First-principles data

We ran MEAM (force field) on bcc Pt and found that its energy relative to fcc is 275.8 meV/atom.
We ran PBEsol on hcp Pb (space group P63/mmc) (started as hcp) (remark: doubtful) and found that its energy relative to fcc is 5.85 meV/atom.
We ran HSE06 on hcp Ir (remark: doubtful: it includes the strain energy of another functional's geometry) and found that its energy relative to fcc is 118.7 meV/atom.
We ran RPA@r2SCAN on dhcp Pd and found that its energy relative to fcc is 10.69 meV/atom.